DFT results

At the DFT (r2SCAN) level, a Si atom occupying a Ga lattice site complexed with a N vacancy defect (Si_Ga–Vac_N) in GaN (net spin 1 μB at charge +1 and 0 μB at charge 0) (remark: a lower electronic state was found; the pair isn't bound at some charges; such values missed their lab check) shows an emission width at 0 K (hole capture at charge 0) of 0.38 eV. At the HISS level, a Rh atom occupying a Si lattice site (Rh_Si) in 4H-SiC (on the hexagonal site of Si, net spin 0 μB at charge +1 and 1 μB at charge 0) (remark: such values missed their lab check) shows an emission width at 0 K (electron capture at charge +1) of 0.40 eV and an emission width at 0 K (hole capture at charge 0) of 0.39 eV. According to hybrid DFT (HSE06), a Mo atom occupying a Hf lattice site (Mo_Hf) in m-HfO2 (net spin 0 μB at charge +2 and 1 μB at charge +1) (remark: the host also self-traps holes; such values missed their lab check) has an emission width at 0 K (hole capture at charge +1) of 0.50 eV. At the HISS level, a Cr atom occupying a Ga lattice site (Cr_Ga) in beta-Ga2O3 in C2/m (on the Ga site with 6 O neighbours at a mean 2.00 Å, net spin 1 μB at charge +2 and 2 μB at charge +1, in a metastable form at charge +2) (remark: may be a broken-symmetry spin state; such values missed their lab check) shows an emission width at 0 K (electron capture at charge +2) of 0.60 eV. At the DD-r²SCAN level, a vacancy of Ge in diamond-cubic Ge in Fd-3m (net spin 1 μB at charge -1 and 2 μB at charge -2, in a metastable form at charge -1) (remark: the spin is unsure; depends on the cell's size; such values missed their lab check) shows an emission width at 0 K (electron capture at charge -1) of 0.04 eV. At the DFT (r2SCAN) level, a Re atom occupying a Si lattice site (Re_Si) in β-Si3N4 in P63/m (net spin 0 μB at charge -1 and 1 μB at charge -2, in a metastable form at charge -1) (remark: one charge is never the lowest (negative U); such values missed their lab check) shows an emission width at 0 K (electron capture at charge -1) of 0.49 eV and an emission width at 0 K (hole capture at charge -2) of 0.50 eV. According to HISS, a Re atom occupying a Zr lattice site (Re_Zr) in m-ZrO2 (net spin 1 μB at charge -4 and 0 μB at charge -5) (remark: one charge is never the lowest (negative U); an unsure charge correction; the host also self-traps holes; such values missed their lab check) has an emission width at 0 K (hole capture at charge -5) of 0.50 eV. At the DD-r²SCAN level, Al on Si's site next to a vacancy of Si in diamond cubic Si in Fd-3m (net spin 2 μB at charge -1 and 1 μB at charge -2) (remark: the spin is unsure; it has rearranged away from the named sites; such values missed their lab check) shows an emission width at 0 K (hole capture at charge -2) of 0.05 eV. According to hybrid DFT (HSE06), a Pt atom occupying a Hf lattice site (Pt_Hf) in HfZrO4 in Pc (net spin 1 μB at charge -1 and 0 μB at charge -2, in a metastable form at charge -2) (remark: one vibration describes it poorly; the host also self-traps holes; such values missed their lab check) has an emission width at 0 K (hole capture at charge -2) of 0.48 eV. At the HISS level, an Ir atom occupying an Al lattice site (Ir_Al) in sapphire (Al2O3) (net spin 2 μB at charge +2 and 1 μB at charge +1) (remark: such values missed their lab check) shows an emission width at 0 K (electron capture at charge +2) of 0.73 eV. According to DD-r²SCAN, Rh on Ga's site in InGaZnO4 in P2/m (with its cations ordered, net spin 1 μB at charge +1 and 2 μB at charge 0) (remark: such values missed their lab check) has an emission width at 0 K (electron capture at charge +1) of 0.55 eV and an emission width at 0 K (hole capture at charge 0) of 0.48 eV. At the DD-r²SCAN level, a Ni atom occupying an Al lattice site (Ni_Al) in AlN (net spin 3 μB at charge 0 and 2 μB at charge -1) (remark: such values missed their lab check) shows an emission width at 0 K (electron capture at charge 0) of 0.60 eV and an emission width at 0 K (hole capture at charge -1) of 0.57 eV. According to HISS, an O vacancy defect (Vac_O) in quartz (SiO2) in P3221 (net spin 1 μB at charge +1 and 0 μB at charge 0, in a metastable form at charge 0) (remark: one charge is never the lowest (negative U); such values missed their lab check) has an emission width at 0 K (electron capture at charge +1) of 0.71 eV and an emission width at 0 K (hole capture at charge 0) of 0.74 eV. According to HISS, a Ga vacancy defect (Vac_Ga) in GaAs (net spin 2 μB at charge -1 and 1 μB at charge -2) (remark: such values missed their lab check) has an emission width at 0 K (electron capture at charge -1) of 0.15 eV and an emission width at 0 K (hole capture at charge -2) of 0.09 eV.